Calculated properties

When the (010) ordered In0.25Al0.75As0.75Sb0.25 surface (Cm) (8.3 Å thick film) is calculated with DFT-PBEsol, the VBM depth below vacuum is 5.19 eV.